IrRuTe₄ [P2/m] by r²SCAN (remark: metallic, and in good metals electrons carry most of the heat) => bulk over shear modulus 2.03, longitudinal sound speed 4.49 km/s, transverse sound speed 2.45 km/s, mean sound speed 2.73 km/s, Debye temperature 282 K, minimum lattice thermal conductivity 0.63 W/(m K)
BaEr₂NiO₅ [Immm] by r2SCAN+U => bulk over shear modulus 1.88, longitudinal sound speed 5.55 km/s, transverse sound speed 3.10 km/s, mean sound speed 3.45 km/s, Debye temperature 432 K, minimum lattice thermal conductivity 1.2 W/(m K)